[transition-state theory on ωB97M-V//r²SCAN+rVV10] α-cristobalite SiO2(101) with 4.9 Si-H per nm², reaction aniline → NHPh* + H* (by N-H scission, opening one of the surface's Si-O bonds), 1.63 nm² cell, gas at 10 Pa (remark: r2SCAN+rVV10 missed its lab check on sticking probabilities; with estimated vibrations): log10 of the rate constant of the reaction from the adsorbed state in s⁻¹ (250 °C) = -7.0
[r2SCAN] amorphous InGaZnO4, In atom (bonded to 6 O; 3.98 Å from the defect) at an O vacancy holding two H (charge 0; as two H on metals; the missing O was bonded to 3 In and 1 Zn; nearest metals In at 2.1 Å, In at 2.3 Å, Zn at 2.3 Å, In at 2.4 Å and Zn at 2.9 Å) (remark: not checked against measurements; a learned potential made the glass; includes a lasting rearrangement of the glass; with the core hole its sign may differ): initial-state In 1s binding-energy shift (relative to its element's mean in the defect-free film) = -0.25 eV, initial-state In 1s binding-energy shift (relative to the same atom without the defect) = 0.31 eV
[transition-state theory on ωB97M-V//r²SCAN+rVV10] amorphous HfO2 with 6.7 OH/nm², reaction O-H* + Hf(NO3)4 → O-Hf(NO3)3* + HNO3, 1.19 nm² periodic slab, gas held at 10 Pa (remark: r2SCAN+rVV10 missed its lab check on sticking probabilities; a lower, reacted state exists; one patch of a glass that a learned potential made): Arrhenius activation energy of the reaction from the adsorbed state (250 °C) = 0.94 eV, log10 of the rate constant of the reaction from the adsorbed state in s⁻¹ (250 °C) = 4.0, log10 of the reverse rate constant in s⁻¹ (250 °C) = 9.3, log10 of the reaction probability per collision (250 °C) = 0.0
[RPBE] a single Ti adatom on Mo(110) (remark: the same calculation in r2SCAN+rVV10 missed its lab check on metal adatoms): adsorption energy from the free atom (negative if bound) = -4.655 eV
[HSE06 at r²SCAN's lattice] Si, germanium–carbon complex (Ge_Si–C_i), defect charge -1, Cs point symmetry: mean distance from C to 3 Si neighbours (for the defect's C, 64-site cell, one k-point) = 1.780 Å
[r2SCAN] amorphous In-Ga-Zn oxide (In:Ga:Zn = 1:1:4), In atom (with a share of the trapped electrons; neighbours O at 2.10, 2.12, 2.13, 2.28 and 2.44 Å; nearest metal In at 3.20 Å; 2.17 Å from the defect) at an O vacancy (charge 0; the missing O was bonded to 2 In and 2 Zn; nearest metals In at 1.8 Å, In at 2.2 Å, Zn at 2.4 Å, Zn at 3.0 Å and Zn at 3.4 Å) (remark: not checked against measurements; a learned potential made the glass; it may ionize in a larger cell; with the core hole its sign may differ): initial-state In 1s binding-energy shift (relative to its element's mean in the defect-free film) = 0.21 eV, initial-state In 1s binding-energy shift (relative to the same atom without the defect) = 0.59 eV
[r²SCAN+rVV10//rev-vdW-DF2] decomposition of surface-bound H2O to surface-bound OH and H on Ru(10-15) with 13.3 coadsorbed O atoms per nm², supercell area of 1.35 nm² (remark: not checked against measurements; the layer rearranges into a higher form than its reference, and a lower one may exist; the search may have missed a lower arrangement of the layer): reaction energy (each species adsorbed separately) = 1.16 eV
[rev-vdW-DF2] NH* + O* → OH* + N* on an Si-terminated Mo3Si(110) slab (remark: this method missed its lab check): activation barrier from the separately adsorbed reactants = 0.72 eV
[optB88-vdW//rev-vdW-DF2] Al(Me-amd)(C2H5)2 adsorbed on Al/Ni-terminated NiAl(110), Me-amd: N,N'-dimethylacetamidinate (remark: the same calculation in rev-vdW-DF2 missed its lab check on binding energies): harmonic free energy of adsorption at 10 Pa (200 °C) = 0.19 eV, harmonic free energy of adsorption at 10 Pa (300 °C) = 0.54 eV, harmonic free energy of adsorption at 10 Pa (400 °C) = 0.89 eV
[ωB97M(2)//PBE0-D3(BJ)] gas-phase reaction [Mg(OMe)2]2 → 2 Mg(OMe)2 (remark: not checked against measurements): dissociation enthalpy at 298 K = 279.0 kJ/mol
[RPBE//r²SCAN+rVV10] amorphous AlOF (a-AlOF), ligand transfer F* + HCl → Cl* + HF, which hands Cl to a top Al atom (originally bonded to 4 F and 2 O), 1.39 nm² supercell (remark: not checked against measurements; one site of one small amorphous model; the starting site has a lower form): adsorption energy before reaction (negative if bound) = 0.13 eV, reaction energy (from the separated reactants to the separated products) = 0.44 eV, reaction energy (from the separated reactants to the adsorbed products, before desorption) = 0.68 eV, desorption energy of the gaseous product = -0.24 eV
[PBE0-D3(BJ)/SMD//B3LYP-D4 with no outer waters] aqueous conversion of [Cu(NO2)(H2O)3] (roughly tetrahedral, singlet, ligand bound by 1 N) to [Cu(NO2)(H2O)2] (T-shaped, singlet, ligand bound by 1 N), balanced by liquid water; ligand, in any protonation state: nitrite (remark: not checked against measurements): standard Gibbs energy change at 25 °C = -3.2 kJ/mol
[ωB97M-V//r²SCAN+rVV10] α-AlF3(01-12) at its fivefold site, reaction Al(hfac)* + F* + Hhfac(g) → Al(hfac)2* + HF(g) at a top Al atom (originally bonded to 5 F), 1.92 nm² cell (remark: not checked against measurements; a state may be metastable): reaction energy of the ligand's uptake = 0.84 eV